First-principles data

compound & space group & case & functional & result \\
\hline
cubic Rh4Co4Hg4Al3Ga & P-43m, no. 215 & at 1.5 GPa & r²SCAN & spin polarization P close to the Fermi level -26.44 %; maximum atom-resolved spin moment 1.540 μ_B \\
orthorhombic CsUTiTe5 & Pmma, no. 51 & +1.6% biaxial strain in the (001) plane & r²SCAN & net magnetization 0.26 μ_B/atom \\
monoclinic Rb4IrS4 & C2/m, no. 12 & on the lattice of Cs4IrS4 & vdW-DF-cx & DOS within ~0.2 eV of EF 0.558 states/eV per atom; spin polarization P close to the Fermi level -70.82 %; maximum atom-resolved spin moment 1.156 μ_B \\
cubic DyAuPd4 & F-43m, no. 216 & - & PBEsol & formation enthalpy -0.54 eV atom⁻¹ \\